With PBE, we obtain for AlScLu₂O₆ in I4/m, No. 87 an electron effective mass of 0.92 m_e. With LDA, we obtain for titanium orthosilicate in P6̄m2, No. 187 (under uniaxial strain of +1% in the [11̄00] direction) (remark: doubtful) an electron effective mass of 6.03 m_e. Calculations on hexagonal tungstic oxide in P6/mmm, No. 191 with PBE yield an electron effective mass of 0.26 m_e. Measurements on WO3 (P21/c) find an electron mass of 0.9 m_e (298 K, approximate value). Calculations on ZnSiS₃ in Cc, No. 9 (under uniaxial strain of +3% in the [001] direction) with PBEsol yield an electron effective mass of 0.63 m_e. Calculations on Y3TlZnP4 in P-43m with r²SCAN yield an electron effective mass of 0.64 m_e. Calculations on Ge₂N₂O in Cmc2₁, No. 36 (+2% (001) biaxial strain) with LDA yield an electron effective mass of 0.31 m_e. With PBE, we obtain for LiSbTi₂S₆ in R3, No. 146 (under uniaxial strain of +0.75% in the [0001] direction) an electron effective mass of 1.03 m_e. With r²SCAN, we obtain for MgSeO in R3, No. 146 (remark: doubtful) an electron effective mass of 0.97 m_e.